DFT results

When the Mn1 S2 (001) surface (Fd-3m) (9.3-Å-thick slab) is calculated with DFT (LDA), the magnetic moment is 0.91 Bohr magnetons per atom.
When VTiO4 (Cmmm) is calculated with DFT (PBEsol), the magnetic moment is 0.17 Bohr magnetons per atom.
We ran DFT (PBE) on Ag5 Co2 Pd2 Sn3 (P3m1) and found that its magnetic moment is 0.25 Bohr magnetons per atom.
When the Mn1 Mo1 (100) surface (Cmmm) (10.9-Å-thick slab) is calculated with DFT (PBEsol), the magnetic moment is 0.90 Bohr magnetons per atom.
When Co2 Ni9 Pt1 (P-3m1) is calculated with PW91, the magnetic moment is 0.80 Bohr magnetons per atom.
When the (001) surface of Co (Fm-3m) (6.9 Å film) is calculated with DFT (LDA), the magnetic moment is 1.65 Bohr magnetons per atom.
When the (001) surface of Fe2CoNi (Cmcm) (6.1 Å film) is calculated with DFT (PBEsol), the magnetic moment is 2.01 Bohr magnetons per atom.
We ran DFT (PBEsol) on Ce1 Fe1 Si1 (P4/nmm) and found that its magnetic moment is 0.06 Bohr magnetons per atom.
We ran DFT (PBEsol) on NaCl-type HoBi and found that its magnetic moment is 1.85 Bohr magnetons per atom.
We ran DFT (PBE) on the (100) surface of GdPd2P2 (I4/mmm) (8.2 Å film) and found that its magnetic moment is 1.41 Bohr magnetons per atom.
When a (110) film of CoFe (about 8 Å thick, with Al for the outermost Fe) is calculated with DFT (PBE), the magnetic moment is 1.30 Bohr magnetons per atom.
When the (100) surface of MnCoB2 (Pmn21) (9.0 Å film) is calculated with DFT (PBEsol), the magnetic moment is 0.51 Bohr magnetons per atom.